DFT results

A H interstitial neighboring a Ti-for-Hf substitution in ferroelectric orthorhombic hafnia (charge -2, spin 1/2, about C1 symmetry, nucleus: Ti with 7 O at 2.08 to 2.47 Å, part of the defect and with the most spin) was studied in HSE06 (remark: not checked against measurements; the electron may be partly the host's own), where its nuclear quadrupole coupling constant C$_{Q}$ of ⁴⁷Ti equals 49.3 MHz and its electric field gradient asymmetry parameter equals 0.77.
Within DD-PBE0 on HSE06 geometries, W on Ti's site in rutile TiO2 (P42/mnm) (charge 0, spin 1, about Cs symmetry, nucleus: Ti with 6 O at 1.88 to 2.01 Å, 2.89 Å from the atom with the most spin) (remark: not checked against measurements) is found to have a nuclear quadrupole coupling constant C$_{Q}$ of ⁴⁷Ti of 20.6 MHz.